{"compound": "F6 Na1 Sc1 Sr1", "space_group": "No. 149", "method": "SCAN", "remark": "doubtful: it includes the strain energy of another functional's geometry", "formation energy [eV atom⁻¹]": -3.96}
{"compound": "As1 S2 Sc3", "space_group": "No. 71", "method": "r²SCAN", "formation energy [eV atom⁻¹]": -1.99}
{"compound": "Ba1 Cu2 Ge2 Y1", "space_group": "No. 164", "method": "HSE06", "remark": "doubtful: it includes the strain energy of another functional's geometry", "formation energy [eV atom⁻¹]": -0.61}
{"compound": "Al7 Ca2 Ga1 O14", "space_group": "No. 1", "method": "LDA", "remark": "doubtful: it includes the strain energy of another functional's geometry", "formation energy [eV atom⁻¹]": -3.19}
{"compound": "Pt3 S2 Sn2", "space_group": "No. 166", "method": "PET-OMat-S (machine-learned potential)", "formation energy [eV atom⁻¹]": -0.38}
{"compound": "Cu3 Sb1", "space_group": "No. 194", "observed": "Cu3 Sb1 (phase not stated): formation enthalpy -2.5 kcal/mol, or -0.0271 eV/atom (298 K)", "method": "AM05", "remark": "doubtful: it includes the strain energy of another functional's geometry", "formation energy [eV atom⁻¹]": 0.06}
{"compound": "Pb2 Ru1", "space_group": "No. 140", "method": "GGA-PBEsol", "formation energy [eV atom⁻¹]": 0.25}
{"compound": "Al3 As3 In2 Sb2", "space_group": "No. 44", "method": "SevenNet-0 (machine-learned potential)", "formation energy [eV atom⁻¹]": -0.28}
{"compound": "Y2ZrIr3", "space_group": "P-3m1", "method": "r²SCAN", "formation energy [eV atom⁻¹]": -0.87}
{"compound": "Ag2HgPbSTe3", "space_group": "Cm", "method": "TM", "formation energy [eV atom⁻¹]": 0.01}
{"compound": "Cl3 H4 N1 Sn1", "space_group": "No. 146", "method": "HSE06", "formation energy [eV atom⁻¹]": -0.78}
{"compound": "Br1 Cl1 F2 Rb1 Sc1", "space_group": "No. 139", "method": "r²SCAN", "formation energy [eV atom⁻¹]": -3.14}
{"compound": "C1 Mg1 Y3", "space_group": "No. 221", "method": "LDA", "formation energy [eV atom⁻¹]": -0.22}
{"compound": "C1 Si1 Ti1 V1", "space_group": "No. 164", "method": "optB88-vdW", "formation energy [eV atom⁻¹]": -0.69}
{"compound": "Ag2 Pd3 Zn1", "space_group": "No. 123", "method": "N12", "formation energy [eV atom⁻¹]": -0.28}
{"compound": "Al1 In1 N4 Sc2", "space_group": "No. 65", "method": "WC", "remark": "doubtful: it includes the strain energy of another functional's geometry", "formation energy [eV atom⁻¹]": -1.45}
{"compound": "Al3 Cu1 Pt1 Ti1", "space_group": "No. 25", "method": "r2SCAN+SOC", "formation energy [eV atom⁻¹]": -0.52}
{"compound": "B2 Ba1 Ga2 O7", "space_group": "No. 155", "method": "r2SCAN+D3(BJ)", "remark": "doubtful: it includes the strain energy of another functional's geometry", "formation energy [eV atom⁻¹]": -2.53}
{"compound": "Al2 Mn1 Y1", "space_group": "No. 63", "method": "r²SCAN", "formation energy [eV atom⁻¹]": -0.43}
{"compound": "YTiN2", "space_group": "R-3m", "method": "r²SCAN", "formation energy [eV atom⁻¹]": -1.84}
{"compound": "As1 In5 N1 P3", "space_group": "No. 160", "method": "MS0", "remark": "doubtful: it includes the strain energy of another functional's geometry", "formation energy [eV atom⁻¹]": -0.07}
{"compound": "F6 Sn1 Sr1", "space_group": "No. 166", "method": "RPA@r2SCAN", "formation energy [eV atom⁻¹]": -3.23}
{"compound": "Mn3 Mo2 Nb3 Ta3 W1", "space_group": "No. 44", "method": "HSE06", "formation energy [eV atom⁻¹]": 0.28}
{"compound": "As4 Sn3", "space_group": "No. 215", "method": "PET-OMat-S (machine-learned potential)", "formation energy [eV atom⁻¹]": -0.03}